First-principles data

Boltzmann equation in r2SCAN, with Si's mass set to 72.6 run on ZnGa2SiN4 (space group I-42m), temperature: 300, grain: 20, mass of: Si, mass: 72.6 finished: κl,avg (300 K, BTE, r2SCAN, mass of one element modified) = 82.15 W/mK, lattice thermal conductivity along the most conductive direction at room temperature (BTE, r2SCAN, atomic mass of one element changed) = 87.46 W/mK, κ_lat along the lowest-conductivity axis (T = 300 K, BTE, r²SCAN, mass of one atomic species changed) = 79.50 W/mK, r2SCAN-BTE phonon thermal conductivity anisotropy factor (highest/lowest direction) at room temperature after changing the atomic mass of one element = 1.10, direction-averaged κL at room temperature without isotope scattering (r2SCAN phonon BTE, modified atomic mass for one element) = 88.29 W/mK, r²SCAN BTE mode-averaged phonon linewidth normalized by frequency at room temperature with mass substitution on one element = 0.52 %
Boltzmann equation in r2SCAN+rVV10, with Ba's mass set to 40.1 run on BaMg₂Bi₂ (space group P3̄m1, No. 164), temperature: 300, mass of: Ba, mass: 40.1 finished: κl,avg (300 K, BTE, r2SCAN, mass of one element modified) = 5.60 W/mK, lattice thermal conductivity along the most conductive direction at room temperature (BTE, r2SCAN, atomic mass of one element changed) = 5.90 W/mK, κ_lat along the lowest-conductivity axis (T = 300 K, BTE, r²SCAN, mass of one atomic species changed) = 5.00 W/mK, r2SCAN-BTE phonon thermal conductivity anisotropy factor (highest/lowest direction) at room temperature after changing the atomic mass of one element = 1.18, direction-averaged κL at room temperature without isotope scattering (r2SCAN phonon BTE, modified atomic mass for one element) = 5.63 W/mK, r²SCAN BTE mode-averaged phonon linewidth normalized by frequency at room temperature with mass substitution on one element = 1.10 %
Boltzmann equation in r2SCAN+rVV10, with Au's mass set to 63.5 run on AuInO₂ (space group R3̄m, No. 166), temperature: 300, mass of: Au, mass: 63.5 finished: κl,avg (300 K, BTE, r2SCAN, mass of one element modified) = 27.11 W/mK, lattice thermal conductivity along the most conductive direction at room temperature (BTE, r2SCAN, atomic mass of one element changed) = 37.15 W/mK, κ_lat along the lowest-conductivity axis (T = 300 K, BTE, r²SCAN, mass of one atomic species changed) = 22.10 W/mK, r2SCAN-BTE phonon thermal conductivity anisotropy factor (highest/lowest direction) at room temperature after changing the atomic mass of one element = 1.68, direction-averaged κL at room temperature without isotope scattering (r2SCAN phonon BTE, modified atomic mass for one element) = 27.16 W/mK, r²SCAN BTE mode-averaged phonon linewidth normalized by frequency at room temperature with mass substitution on one element = 1.05 %
Boltzmann equation in r2SCAN+rVV10, with W's mass set to 96 run on WMoSe₂S₂ (space group Pmc2₁, No. 26), temperature: 300, mass of: W, mass: 96.0 finished: κl,avg (300 K, BTE, r2SCAN, mass of one element modified) = 50.93 W/mK, lattice thermal conductivity along the most conductive direction at room temperature (BTE, r2SCAN, atomic mass of one element changed) = 76.73 W/mK, κ_lat along the lowest-conductivity axis (T = 300 K, BTE, r²SCAN, mass of one atomic species changed) = 3.63 W/mK, r2SCAN-BTE phonon thermal conductivity anisotropy factor (highest/lowest direction) at room temperature after changing the atomic mass of one element = 21.12, direction-averaged κL at room temperature without isotope scattering (r2SCAN phonon BTE, modified atomic mass for one element) = 56.52 W/mK, r²SCAN BTE mode-averaged phonon linewidth normalized by frequency at room temperature with mass substitution on one element = 0.20 %